Computed values

[PET-OMat-S (machine-learned potential)] NiFe2Se4 (No. 12), (0 0 1) slab, 5.2 Å thick: specific surface energy = 0.40 J/m²
[r²SCAN] alpha-quartz SiO2 (No. 154), Li-for-Si substitution (Li_Si), 4.17% Li doping: calculated maximum bandgap in the neighbourhood of the Fermi energy = 4.984 eV, calculated electronic gap between occupied and empty levels = 0.479 eV [experiment: undoped SiO2 (quartz, P3121): band gap 9.0 eV (approximate)]
[PBEsol] Ca2La3Sn3 (No. 193): average DOS within approximately ±0.4 eV of the Fermi level = 0.621 states/eV per atom
[LDA] MgSc2Ge2 (No. 127) (remark: doubtful: it includes the strain energy of another functional's geometry): enthalpy of formation = -0.75 eV/atom
[PBEsol] InGa4As4Sb (No. 44) (remark: without LO-TO splitting): highest optical phonon frequency at Γ = 257 cm^-1
[r²SCAN] MgCu2SiS4 (Pmn21), Ga substituting for Cu, 25% Ga: calculated maximum bandgap in the neighbourhood of the Fermi energy = 1.851 eV, calculated electronic gap between occupied and empty levels = 1.851 eV [experiment: undoped MgCu2SiS4 (orthorhombic, Pmn21): band gap 3.2 eV]
[DD-r2SCANH] MgCd5S2Te4 (No. 156), P-for-Te substitution (P_Te) (site 3 of 4), site fraction 1/12: calculated electronic gap between occupied and empty levels = 0.000 eV
[HSE06] Al4HfZr2C6 (R-3m), (0001) surface, 16.3 Å film (remark: doubtful: it includes the strain energy of another functional's geometry): specific surface energy = 1.15 J/m²
[rev-vdW-DF2] YPd2Sn2 (No. 129): average DOS within approximately ±0.2 eV of the Fermi level = 0.550 states/eV per atom
[r²SCAN] La3NiBi (No. 166): average DOS within approximately ±0.4 eV of the Fermi level = 1.054 states/eV per atom
[r2SCAN+rVV10] 2H-WS2, La-for-W substitution (La_W), site fraction 1/8: ΔE_sub = 2.88 eV
[HSE06] CoPd (P-6m2), (11-20) surface, 6.6 Å film (remark: doubtful: the cells may be in different spin or electronic states, so their differences needn't come from the stated change): average DOS within approximately ±0.2 eV of the Fermi level = 0.214 states/eV per atom, degree of spin polarisation around E_F = 29.06 %
[r2SCAN+SOC] YPtAg2 (No. 139): average DOS within approximately ±0.4 eV of the Fermi level = 0.296 states/eV per atom
[HSE06] HfNb2Si2, film with its surfaces parallel to the (100) planes, slab thickness of about 10 Å, indexed in the ordered cell, Nb atoms nearest the surface replaced with Ta: calculated electronic band gap = 0.00 eV
[PET-OMat-S (machine-learned potential)] MgBeCd2Te4 (No. 8), neutral vacant Cd site (Va_Cd) (site 2 of 2), 48-atom supercell, elemental reference states: formation energy = 1.64 eV
[PET-OMAD-S (machine-learned potential)] YSc2N3 (No. 59): compression modulus = 184 GPa